Computed values

anatase TiO₂ (#141), N replacing O, N↑ − N↓ equivalent to 1 μB at q = +2 and 0 μB at q = +1, higher-lying local minimum at q = +2 / r2SCAN (remark: one charge is never the lowest (negative U); such energies were too low in their lab check) / vertical absorption energy for exciting an electron from the defect at charge +1 to the conduction band 2.06 eV